Computed values

formula & symmetry & functional & remark & result \\
\hline
CuZnFe4O8 & R3m & r2SCAN meta-GGA & - & formation energy -1.50 eV per atom \\
Mn2O(SeO3)2 & C2 & r²SCAN+U+rVV10 & the magnetic order is undecided & magnetic moment 0.73 μB per atom \\
NaEu2InS4 & I-42m & r²SCAN+rVV10 & - & density 5.32 g/cm³; energy above competing phases 150 meV/atom; cohesive energy 4.27 eV/atom; states at Fermi level 0.09 per eV per atom \\
V5B4S4 & P2/m & DFT (PBE) & - & formation energy -0.85 eV per atom \\